DFT results

formula  case  functional  remark  result
Bi-doped Si3Ge (P-4m2, 3.12% of Ge sites substituted, 3.8×10²⁰ cm⁻³)  ordered alloy, neutral dopants in a periodic supercell, undoped r2SCAN lattice parameters, without SOC  LAK on r2SCAN geometries  not checked against measurements; the sampled k-points may miss some valleys  E_F − E_C (undoped host with the same number of electrons in jellium) 0.266 eV
Sb-substituted cubic SrTiO3 (Pm-3m) ([Sb] = 1.0×10²¹ cm⁻³, 6.25% of Ti sites)  periodic dopants in charge state q = 0, undoped lattice parameters from r2SCAN, w/o SOC  HSE06 on r2SCAN geometries  not checked against measurements; forms that distort the whole host were lower  E_F − E_C 0.179 eV
GaAlAs2 (P-4m2) with S on 6.25% of the As sites (1.4×10²¹ cm⁻³)  ordered alloy, periodic array of neutral dopants, at the undoped r2SCAN lattice, no spin-orbit coupling  r²SCAN  not checked against measurements; the sampled k-points may miss some valleys  E_F − E_C 0.521 eV
bulk GaP (F-43m) in which S substitutes for 6.25% of the P (N_S = 1.5×10²¹ cm⁻³)  periodic dopants in charge state q = 0, undoped lattice parameters from r2SCAN, w/o SOC  LAK on r2SCAN geometries  not checked against measurements  penetration of the Fermi level into the rigid conduction band of the undoped host filled with as many electrons 0.308 eV; DOS(E_F) of the pristine host under equivalent rigid-band electron doping 9.9e+21 per eV per cm³
AlP (F-43m) with Sn on 1.56% of the Al sites (3.8×10²⁰ cm⁻³)  periodic array of neutral dopants, at the undoped r2SCAN lattice, no spin-orbit coupling  r²SCAN  not checked against measurements  penetration of the Fermi level into the rigid conduction band of the undoped host filled with as many electrons 0.234 eV; DOS(E_F) of the pristine host under equivalent rigid-band electron doping 2.7e+21 per eV per cm³
heavily As-doped ZnO (P6₃mc) at a doping level of 5.9×10²⁰ cm⁻³ (1.39% of Zn replaced)  periodic charge-neutral dopants, lattice of the undoped crystal from r2SCAN, site point group m, no spin-orbit coupling  TASK on r2SCAN geometries  not checked against measurements; another form is close in energy, and other methods may prefer it  E_F − E_C (undoped host with the same number of electrons in jellium) 0.793 eV
bulk AlP (F-43m) in which S substitutes for 6.25% of the P (N_S = 1.5×10²¹ cm⁻³)  periodic dopants in charge state q = 0, undoped lattice parameters from r2SCAN, w/o SOC  LAK on r2SCAN geometries  not checked against measurements  penetration of the Fermi level into the rigid conduction band of the undoped host filled with as many electrons 0.477 eV; DOS(E_F) of the pristine host under equivalent rigid-band electron doping 5.8e+21 per eV per cm³
Bi-doped Si3Ge (P-4m2, 1.04% of Si sites substituted, 3.8×10²⁰ cm⁻³)  chemically ordered alloy, supercell of neutral dopants, mm2 dopant site with 2 Si and 2 Ge nearest neighbors, lattice constants from undoped r2SCAN, SOC not included  TASK on r2SCAN geometries  not checked against measurements; another form is close in energy, and other methods may prefer it  penetration of the Fermi level into the rigid conduction band of the undoped host filled with as many electrons 0.347 eV; DOS(E_F) of the pristine host under equivalent rigid-band electron doping 2.8e+21 per eV per cm³